Compound & Space group & Functional & Result \\
\hline
tetragonal ordered CdS$_{0.5}$Te$_{0.5}$ & I4$_1$/amd & HSE06 & heat of formation -0.5 eV per atom \\
hexagonal Au1 La2 Si2 Zn1 & P$\bar{6}$m2 & PBEsol & K$_0$ 89 GPa \\